Calculated properties

With r2SCAN meta-GGA, we obtain for Nᵢ–As_{Si} in 4H-silicon carbide (4H phase, q = 0, Si lattice site with 4 Si–C distances of 1.89–1.90 Å) (remark: such values missed their lab check) an initial-state C 1s binding-energy shift from the perfect crystal (one atom 3.8 Å from the defect's centre, the lower in value of 2 sorts there) of -0.22 eV, an initial-state C 1s binding-energy shift from the perfect crystal (one atom 3.8 Å from the defect's centre, the higher in value of 2 sorts there) of -0.02 eV and an initial-state Si 2p binding-energy shift from the perfect crystal (one atom 4.1 Å from the defect's centre) of -0.03 eV.